First-principles data

crystal, system, theory, remark, mean Hf polar displacement ⟨u_a⟩ [Å], average Hf polar off-centering along b [Å], average Hf polar off-centering along c [Å]
SrHfO3-based perovskite alloy with 1 Ta on the Hf sublattice and 1 N on the O sublattice per 8 formula units, "lowest arrangement found, stress-free, space group P1, pseudocubic axes a ≤ b ≤ c", GGA-PBEsol, not checked against measurements; includes local shifts around the defects, 0.003, 0.003, 0.006